compound & case & theory & remark & result \\
\hline
substrate-free HfO$_2$ film with a thickness of 5 cation layers, cut parallel to the (111) plane of the polar Pca21 crystal & polar axis along c, 1 H$_2$O adsorbed on each surface per 45 Å² cell & r²SCAN+rVV10 & this method missed its lab check; includes the effect of the field from its faces' net charge & [E(slab + n H$_2$O) − E(bare slab) − n E(H$_2$O)]/n -1.772 eV \\
substrate-free ZrO$_2$ film with a thickness of 8 cation layers, cut parallel to the (011) plane of the polar Pca21 crystal & polar c axis, Cl⁻ adsorption on the positive face and H⁺ adsorption on the negative face, 1 of each per 38 Å² surface cell & r²SCAN on r²SCAN+rVV10 geometries & not checked against measurements; rough, as the bare film leaves this phase & ΔE$_{rxn}$ per pair of charges added to the faces (clean-slab reference, HCl consumed, exothermic if negative) -1.208 eV \\
substrate-free Hf$_{0.5}$Zr$_{0.5}$O$_2$ film with a thickness of 6 cation layers, cut parallel to the (001) plane of the polar Pca21 crystal & polar c axis, alternating Hf and Zr planes, 2 HCl adsorbed on each surface per 26 Å² cell, surfaces labeled by the as-cut polarization & HSE06 on r²SCAN+rVV10 geometries & not checked against measurements; the film left that phase as it relaxed, and what it became depends on the search; rough, as the bare film leaves this phase & [E(slab + n HCl) − E(bare slab) − n E(HCl)]/n -1.226 eV \\